DFT results

tetragonal NaLiAg2HfS4 (P-42m), biaxial ε_∥ = -1%, (001) plane | GGA-PBEsol | energy relative to the unstrained cell: 1.227 meV/atom | mean in-plane stress, positive in tension: -0.830 GPa
monoclinic Y2Se3 (yttrium(III) selenide) (C2/m), biaxial ε_∥ = -3%, (001) plane | PET-OMat-S (machine-learned potential) | energy relative to the unstrained cell: 14.45 meV/atom | mean in-plane stress, positive in tension: -2.773 GPa
fcc calcium, +3% uniaxial strain parallel to [111] | MEAM (force field) | energy relative to the unstrained cell: 2.988 meV/atom | uniaxial stress, positive in tension: 0.728 GPa
trigonal SnSi5 (P3m1), biaxial ε_∥ = +1.5%, (0001) plane | GFN1-xTB (tight binding) | energy relative to the unstrained cell: 4.781 meV/atom | mean in-plane stress, positive in tension: 2.135 GPa
AlB2-type VB2 (P6/mmm), +3% shear strain between [0001] and [1-100] | PET-MAD-S 1.6 (machine-learned potential) | energy relative to the unstrained cell: 4.550 meV/atom | shear stress: 6.417 GPa
monoclinic ScBiS2 (C2/c), uniaxial ε_[010] = -2.4%, ε_⊥ = 0 | MACE-MPA-0 (machine-learned potential) | energy relative to the unstrained cell: 3.432 meV/atom | uniaxial stress, positive in tension: -2.011 GPa
monoclinic SrAl4O7 (strontium dialuminate) (C2/c), biaxial ε_∥ = -1%, (001) plane | rigid-ion Morse (force field) | energy relative to the unstrained cell: 1.682 meV/atom | mean in-plane stress, positive in tension: -2.186 GPa
tetragonal GaAl2PAs2 (I-4m2), +1% uniaxial strain parallel to [001] | r²SCAN | energy relative to the unstrained cell: 0.582 meV/atom | uniaxial stress, positive in tension: 0.872 GPa
tetragonal Na2Bi2O2SSe (P4mm), +1.5% uniaxial strain parallel to [001] | GGA-PBEsol | energy relative to the unstrained cell: 0.953 meV/atom | uniaxial stress, positive in tension: 1.092 GPa
monoclinic MgZnO2 (C2/m), uniaxial ε_[010] = -3%, ε_⊥ = 0 | rigid-ion Morse (force field) | energy relative to the unstrained cell: 9.115 meV/atom | uniaxial stress, positive in tension: -10.90 GPa
trigonal InGaAl4P6 (P3m1), biaxial ε_∥ = -3%, (0001) plane | GFN1-xTB (tight binding) | energy relative to the unstrained cell: 19.45 meV/atom | mean in-plane stress, positive in tension: -4.872 GPa
Ti2NiAu (P4mm), +2.4% biaxial strain in the (100) plane, other dimensions held | MACE-MPA-0 (machine-learned potential) | energy relative to the unstrained cell: 15.78 meV/atom | mean in-plane stress, positive in tension: 6.466 GPa
Sr2Mg2PdPtSi4 (C222), +0.75% biaxial strain in the (100) plane | PET-OMat-S (machine-learned potential) | energy relative to the unstrained cell: 1.010 meV/atom | mean in-plane stress, positive in tension: 1.111 GPa
trigonal Al3PAs2 (P3m1), uniaxial ε_[1-100] = +2%, ε_⊥ = 0 | GFN1-xTB (tight binding) | energy relative to the unstrained cell: 3.058 meV/atom | uniaxial stress, positive in tension: 2.232 GPa
tetragonal Ir5Ni (P4/mmm), ε_biax = +2% in the (110) plane, all other strains zero | SevenNet-0 (machine-learned potential) | energy relative to the unstrained cell: 22.99 meV/atom | mean in-plane stress, positive in tension: 12.46 GPa
MgCu2SnSe4 (I-4), +1.5% shear strain between [110] and [001] | SevenNet-0 (machine-learned potential) | energy relative to the unstrained cell: 0.328 meV/atom | shear stress: 0.285 GPa